DFT results

crystal & symmetry & case & method & result \\
\hline
K2Cu5Te5 & Cmcm & face: (0 1 0) & r2SCAN+rVV10 & surface energy of the most stable (010) termination 0.25 J/m² \\
calcium copper germanide (CaCuGe$_{2}$) & Cmcm, orthorhombic & face: (0 1 0) & r2SCAN & surface energy of the most stable (010) termination 0.70 J/m²; electron work function ϕ of the (010) facet in its energetically favoured termination 2.11 eV \\